Simulation summary

1. Ti6O (P-31m): r²SCAN SC gap 0.067 meV, London penetration depth λL 89 nm, coherence length 570 nm, electronic specific heat coefficient γ including electron-phonon enhancement 14 mJ/(K² mol of formula units), total density of states at EF (spin up + spin down) 0.61 per eV per atom, ħω_p 2.6 eV
2. CeKS₂ (R-3m, No. 166): r²SCAN+rVV10 K-projected ⟨ωph⟩ 124 1/cm, Ce-projected ⟨ωph⟩ 114 1/cm, S-projected ⟨ωph⟩ 202 1/cm
3. K₂C₂O₄·H₂O (C2/c, No. 15): r²SCAN position of the strongest infrared absorption band 3346 1/cm, intensity of the strongest IR band 2693 km/mol, total integrated IR intensity 7073 km/mol, highest polar longitudinal optical phonon frequency 3407 1/cm
4. InPd₅Se (P4/mmm, No. 123): r²SCAN energy of the highest-frequency phonon mode 28 meV
5. Al₂InF₉ (P321, No. 150): r²SCAN frequency of the most intense Raman mode 186 1/cm, percent area of the most intense Raman band 71, absolute Raman efficiency of the dominant peak 27 ×10⁻⁹ per cm per sr, Raman efficiency summed over all modes 38 ×10⁻⁹ per cm per sr, Tr(ε∞)/3 2.02
6. HgAsP (P3m1, No. 156): r²SCAN and r²SCAN+rVV10 ion-clamped dielectric constant 13.6, ionic dielectric constant 0.18, refr. index 3.69, birefringence 0.628, sub-bandgap reflectance 0.329, electronic polarizability αe 14.4 Å³ per formula unit
7. GaNa₃B₄O₉ (P2₁/m, No. 11): HSE06 ion-clamped dielectric constant 2.42, refr. index 1.56, birefringence 0.066, sub-bandgap reflectance 0.047, electronic polarizability αe 13.9 Å³ per formula unit
8. C18H14CuN8 (P-1): r²SCAN+rVV10 mean on-site force constant Φii of Cu 181 N/m, mean on-site force constant Φii of C 835 N/m, mean on-site force constant Φii of N 630 N/m, mean on-site force constant Φii of H 229 N/m